Calculated properties

Crystal	Symmetry	System	Functional	Remark	Formation energy from the elements [eV atom⁻¹]	measured
Ag3TlGa2Se6	I-4	-	DFT (PBEsol)	-	-0.3	-
Mo2Re2S7Te	Pm	-	r²SCAN+D3(BJ)	-	-0.7	-
Al$_2$BiSb	R$\bar{3}$m, no. 166	-	rSCAN	doubtful: it includes the strain energy of another functional's geometry	0.1	-
TiNi2Al	P4/mmm	-	r2SCAN meta-GGA	-	-0.5	-
SeSn$_4$Te$_4$Zn	R3m, no. 160	-	PET-MAD-S 1.6 (machine-learned potential)	doubtful: it relaxed to a cell whose proportions differ from the given one's by over 8%	-0.3	-
BrCa$_4$HN$_2$	R$\bar{3}$m, no. 166	-	DFT-LDA	-	-1.4	-
F$_6$KRu	R$\bar{3}$, no. 148	-	HSE06 hybrid DFT	doubtful: it includes the strain energy of another functional's geometry	-2.2	-
NiRuSi$_3$V	Pmm2, no. 25	-	DFT (PBEsol)	-	-0.4	-
C$_{14}$H$_{10}$Al$_2$Cl$_4$O$_4$	P$\bar{1}$, no. 2	-	HSE06+D3(BJ)	-	-0.6	-
Al$_2$W$_5$	R$\bar{3}$m, no. 166	-	RPA@r²SCAN	-	0.1	-
Cl$_4$Cs$_2$I$_2$Sn	I4/mmm, no. 139	-	BLYP	-	-1.5	-
Co$_4$InNi	P$\bar{6}$m2, no. 187	-	r²SCAN+rVV10	-	0.3	-
B$_2$Fe$_5$Zr	Immm, no. 71	FM	TM	doubtful: it includes the strain energy of another functional's geometry	-0.4	-
As$_3$In$_7$P$_2$Sb$_2$	R3m, no. 160	-	TM	doubtful: it includes the strain energy of another functional's geometry	-0.1	-
GaYZn	P6$_3$/mmc, no. 194	-	DFT (PBEsol)	-	-0.6	-
Rh6Pt	C2/m	-	optB86b-vdW	doubtful: it includes the strain energy of another functional's geometry	0.0	-
As$_4$Hf$_2$Pd	P$\bar{4}$m2, no. 115	-	DFT (PBEsol)	-	-0.7	-
V2Ni	I4/mcm	-	DFT-LDA	doubtful: it includes the strain energy of another functional's geometry	0.0	-
Al4GaP3As2	Cm	-	PET-MAD-S 1.6 (machine-learned potential)	-	-0.6	-
Cd$_3$S$_2$Se$_2$Zn	P3m1, no. 156	-	vdW-DF	-	-0.8	-
Ce$_3$Te$_4$	I$\bar{4}$3d, no. 220	-	DFT-LDA	-	-1.3	formation enthalpy -1140 kJ/mol, or -1.69 eV/atom (calorimetry)
Rb$_2$Sb$_2$Si	Ibam, no. 72	-	DFT-LDA	-	-0.3	-
Ag$_2$SeSiTe$_3$Zn	Cm, no. 8	-	DFT (PBEsol)	-	-0.1	-
Ga$_2$Np	Fd$\bar{3}$m, no. 227	-	MACE-MPA-0 (machine-learned potential)	-	-0.2	-
CoMnMoZn	F$\bar{4}$3m, no. 216	-	RPA@PBEsol	doubtful: it includes the strain energy of another functional's geometry	0.1	-
Hf$_3$O$_{12}$RuSr$_4$	P4/mmm, no. 123	-	r2SCAN meta-GGA	-	-3.3	-
Mg$_3$Se$_2$Sn$_3$Te$_4$	C2/m, no. 12	-	revTPSS	doubtful: it includes the strain energy of another functional's geometry	-0.7	-
TaMnIrRh	I-4m2	-	TM	doubtful: it includes the strain energy of another functional's geometry	-0.4	-
Cl$_3$FK$_2$V	Immm, no. 71	FM	DFT (PBEsol)	-	-1.9	-
As$_3$CdIn$_2$PSn	P1, no. 1	-	SOGGA11	doubtful: it includes the strain energy of another functional's geometry	-0.1	-
CrCuPd$_2$	Fmmm, no. 69	-	r2SCAN meta-GGA	-	-0.1	-
CsKPdSi$_2$	P$\bar{6}$m2, no. 187	-	r2SCAN meta-GGA	-	-0.1	-